DFT results

S$_2$SnTe$_3$Y$_6$ [No. 12] by r2SCAN+rVV10 -> unscreened Drude ħω_p 3.42 eV, minimum unscreened ħω_p over polarizations 2.48 eV, ħω of the lowest plasmon 16.13 eV, total solar absorptance of an opaque surface 57 %, VLT (10 nm film) 47 %, width of the hyperbolic region 0.45 eV
B$_4$Ir$_4$Mg [No. 86] by r2SCAN -> unscreened Drude ħω_p 3.03 eV, minimum unscreened ħω_p over polarizations 2.12 eV, ħω of the lowest plasmon 23.83 eV, total solar absorptance of an opaque surface 54 %, VLT (10 nm film) 30 %, width of the hyperbolic region 0.13 eV
Al$_2$InY$_4$Zn [No. 166] by r2SCAN -> unscreened Drude ħω_p 3.33 eV, minimum unscreened ħω_p over polarizations 3.11 eV, ħω of the lowest plasmon 13.01 eV, plasmonic quality factor −ε$_1$/ε$_2$ at 633 nm 0.04, total solar absorptance of an opaque surface 43 %, VLT (10 nm film) 18 %
B$_4$Mo$_2$Ta [No. 71] by r2SCAN -> unscreened Drude ħω_p 6.11 eV, minimum unscreened ħω_p over polarizations 5.54 eV, plasmonic quality factor −ε$_1$/ε$_2$ at 633 nm 0.70, total solar absorptance of an opaque surface 32 %, VLT (10 nm film) 22 %, width of the hyperbolic region 0.00 eV
La$_3$Rh$_3$Zn [No. 63] by r2SCAN -> unscreened Drude ħω_p 2.52 eV, minimum unscreened ħω_p over polarizations 1.94 eV, ħω of the lowest plasmon 11.19 eV, total solar absorptance of an opaque surface 44 %, VLT (10 nm film) 23 %, width of the hyperbolic region 0.00 eV
Sm-type Dy by r2SCAN -> unscreened Drude ħω_p 3.01 eV, minimum unscreened ħω_p over polarizations 1.88 eV, ħω of the lowest plasmon 12.13 eV, plasmonic quality factor −ε$_1$/ε$_2$ at 633 nm 0.12, total solar absorptance of an opaque surface 43 %, VLT (10 nm film) 25 %
CeOsSi [No. 129] by r2SCAN -> unscreened Drude ħω_p 2.23 eV, minimum unscreened ħω_p over polarizations 1.98 eV, ħω of the lowest plasmon 16.45 eV, total solar absorptance of an opaque surface 50 %, VLT (10 nm film) 33 %, width of the hyperbolic region 0.00 eV
Al$_3$Ba$_2$Mg$_6$ [No. 189] by r2SCAN -> unscreened Drude ħω_p 3.16 eV, minimum unscreened ħω_p over polarizations 2.32 eV, ħω of the lowest plasmon 10.32 eV, plasmonic quality factor −ε$_1$/ε$_2$ at 633 nm 0.15, total solar absorptance of an opaque surface 38 %, VLT (10 nm film) 28 %
AuLaZn$_{11}$ [No. 12] by r2SCAN -> unscreened Drude ħω_p 5.25 eV, minimum unscreened ħω_p over polarizations 4.34 eV, ħω of the lowest plasmon 12.17 eV, plasmonic quality factor −ε$_1$/ε$_2$ at 633 nm 0.36, total solar absorptance of an opaque surface 29 %, VLT (10 nm film) 14 %
Hf2TaCo2 [Immm] by r2SCAN -> unscreened Drude ħω_p 3.86 eV, minimum unscreened ħω_p over polarizations 3.74 eV, ħω of the lowest plasmon 18.26 eV, plasmonic quality factor −ε$_1$/ε$_2$ at 633 nm 0.07, total solar absorptance of an opaque surface 38 %, VLT (10 nm film) 17 %
AlMg$_3$Pt$_2$Y$_3$ [No. 189] by r2SCAN -> unscreened Drude ħω_p 3.84 eV, minimum unscreened ħω_p over polarizations 2.66 eV, ħω of the lowest plasmon 12.74 eV, plasmonic quality factor −ε$_1$/ε$_2$ at 633 nm 0.39, total solar absorptance of an opaque surface 36 %, VLT (10 nm film) 26 %
BaF$_6$Ga [No. 166] by r2SCAN -> unscreened Drude ħω_p 0.81 eV, minimum unscreened ħω_p over polarizations 0.33 eV, ħω of the lowest plasmon 1.65 eV, photon-energy span of the clear window above the plasmon 7.70 eV, total solar absorptance of an opaque surface 81 %, VLT (10 nm film) 99 %
Ca$_5$Pt$_3$ [No. 193] by r2SCAN -> unscreened Drude ħω_p 2.81 eV, minimum unscreened ħω_p over polarizations 1.92 eV, ħω of the lowest plasmon 5.53 eV, plasmonic quality factor −ε$_1$/ε$_2$ at 633 nm 0.56, total solar absorptance of an opaque surface 43 %, VLT (10 nm film) 43 %
Au$_3$InLa [No. 63] by r2SCAN -> unscreened Drude ħω_p 4.76 eV, minimum unscreened ħω_p over polarizations 4.37 eV, ħω of the lowest plasmon 11.43 eV, plasmonic quality factor −ε$_1$/ε$_2$ at 633 nm 0.80, total solar absorptance of an opaque surface 32 %, VLT (10 nm film) 31 %
NbNiZn$_2$ [No. 123] by r2SCAN -> unscreened Drude ħω_p 5.57 eV, minimum unscreened ħω_p over polarizations 5.11 eV, ħω of the lowest plasmon 17.04 eV, total solar absorptance of an opaque surface 40 %, VLT (10 nm film) 29 %, width of the hyperbolic region 0.00 eV
AgBiGa$_4$ [No. 12] by r2SCAN -> unscreened Drude ħω_p 4.79 eV, minimum unscreened ħω_p over polarizations 4.00 eV, ħω of the lowest plasmon 13.28 eV, plasmonic quality factor −ε$_1$/ε$_2$ at 633 nm 0.53, total solar absorptance of an opaque surface 27 %, VLT (10 nm film) 11 %
Cu$_2$GaGeLa [No. 129] by r2SCAN -> unscreened Drude ħω_p 5.02 eV, minimum unscreened ħω_p over polarizations 4.48 eV, ħω of the lowest plasmon 14.05 eV, plasmonic quality factor −ε$_1$/ε$_2$ at 633 nm 0.10, total solar absorptance of an opaque surface 42 %, VLT (10 nm film) 33 %
Au$_3$Mg$_2$Zr$_3$ [No. 193] by r2SCAN -> unscreened Drude ħω_p 2.17 eV, minimum unscreened ħω_p over polarizations 1.73 eV, ħω of the lowest plasmon 12.47 eV, plasmonic quality factor −ε$_1$/ε$_2$ at 633 nm 0.33, total solar absorptance of an opaque surface 40 %, VLT (10 nm film) 22 %
B$_4$Nb$_5$Ru$_{10}$Ti [No. 83] by r2SCAN -> unscreened Drude ħω_p 2.78 eV, minimum unscreened ħω_p over polarizations 1.48 eV, ħω of the lowest plasmon 22.99 eV, total solar absorptance of an opaque surface 44 %, VLT (10 nm film) 10 %, width of the hyperbolic region 0.00 eV
InMg$_3$Te$_4$ [No. 121] by r2SCAN+rVV10 -> unscreened Drude ħω_p 1.82 eV, minimum unscreened ħω_p over polarizations 0.60 eV, ħω of the lowest plasmon 0.83 eV, interband absorption edge 1.35 eV, photon-energy span of the clear window above the plasmon 0.52 eV, total solar absorptance of an opaque surface 77 %
Ca2Pt4Ge3Si [P-4m2] by r2SCAN -> unscreened Drude ħω_p 4.86 eV, minimum unscreened ħω_p over polarizations 2.04 eV, ħω of the lowest plasmon 16.25 eV, plasmonic quality factor −ε$_1$/ε$_2$ at 633 nm 0.81, total solar absorptance of an opaque surface 35 %, VLT (10 nm film) 38 %
Al$_3$MgNi [No. 11] by r2SCAN -> unscreened Drude ħω_p 5.87 eV, minimum unscreened ħω_p over polarizations 4.82 eV, ħω of the lowest plasmon 15.62 eV, plasmonic quality factor −ε$_1$/ε$_2$ at 633 nm 0.27, total solar absorptance of an opaque surface 31 %, VLT (10 nm film) 16 %
Rh$_2$Si$_2$Y [No. 139] by r2SCAN -> unscreened Drude ħω_p 4.32 eV, minimum unscreened ħω_p over polarizations 3.72 eV, plasmonic quality factor −ε$_1$/ε$_2$ at 633 nm 0.15, total solar absorptance of an opaque surface 42 %, VLT (10 nm film) 30 %, interband ε$_2$ averaged over 800–2500 nm 32
YAuAl [P-6m2] by r2SCAN -> unscreened Drude ħω_p 3.87 eV, minimum unscreened ħω_p over polarizations 3.68 eV, ħω of the lowest plasmon 12.72 eV, plasmonic quality factor −ε$_1$/ε$_2$ at 633 nm 0.21, total solar absorptance of an opaque surface 44 %, VLT (10 nm film) 36 %